First-principles data

PBEsol run on Ag2RhCu (P4mm) finished: V/N = 15 Å³/atom
MACE-MPA-0 (machine-learned potential) run on AlB2-type ErSi₂ (remark: not the ground state) finished: lowest zone-center optical phonon frequency (negative if imaginary) = 135.2 1/cm
r2SCAN run on monoclinic In₄AlAsN₂Sb₂ (Cm) finished: mean separation ⟨d⟩ between arsenic and its 4 closest neighbors = 2.578 Å, mean separation ⟨d⟩ between nitrogen and its 4 closest neighbors = 2.202 Å
HSE06 run on cubic Fr₂AgGaF₆ (Fm3̄m) finished: lowest zone-center optical phonon frequency (negative if imaginary) = 57.07 1/cm
HISS+SOC run on trigonal LiBiH₆ (P312) (remark: without LO-TO splitting) finished: ω_max(Γ) = 1712 1/cm
r2SCAN run on monoclinic Ba₂BiSbO₆ finished: shortest center-to-vertex distance in the O coordination polyhedron = 2.001 Å, maximum distance from O to its first-shell neighbors = 2.001 Å
r2SCAN run on tetragonal Ca₄Cu₄SbAs₃ (I4mm) finished: density ρ = 5.185 g/cm^3, mean distance to the closest neighbouring atom = 2.720 Å, lattice parameter a = 5.994 Å, unit cell dimension c = 13.57 Å, mean separation ⟨d⟩ between arsenic and its 4 closest neighbors = 2.576 Å, mean separation ⟨d⟩ between antimony and its 4 closest neighbors = 2.731 Å
HSE06 run on tetragonal In₂Al₂AsSb₃ (P4̄m2) finished: elastic stiffness c13 = 39.57 GPa, elastic stiffness c33 = 80.65 GPa, elastic stiffness c44 = 37.62 GPa, Poisson's ratio ν_H in the Hill approximation = 0.266, empirical Vickers hardness estimate = 4.456 GPa, longitudinal wave velocity of the polycrystalline aggregate = 4.334 km/s